Crystal; Symmetry; System; Method; Remark; Voronoi spin population of the atom [electrons]
monoclinic HfO2; P21/c, no. 14; substitutional La on the Hf site next to Li in an interstitial position, charge +1, spin 1/2, about C1 symmetry, nucleus: Hf with 7 O at 2.03 to 2.73 Å and 1 Li at 2.58 Å, 2.73 Å from the atom with the most spin; PBEsol on HSE06 geometries; -; -0.008
4H-SiC; P63mc, no. 186; substitutional B on the C site next to substitutional Mg on the Si site, 4H polytype, charge -2, spin 1/2, on the quasi-cubic site of C and the quasi-cubic site of Si, about C3v symmetry, nucleus: C with 4 Si at 1.89 to 1.91 Å, 5.23 Å from the atom with the most spin; r2SCAN on HSE06 geometries; -; 0.002
Si; -; Mg in an interstitial position, charge +1, spin 1/2, about Td symmetry, nucleus: Si with 4 Si at 2.35 to 2.36 Å, 9.74 Å from the atom with the most spin, mean of 12 alike; PBEsol on HSE06 geometries; "probably depends on the cell's size; sensitive to the k-mesh"; 0.005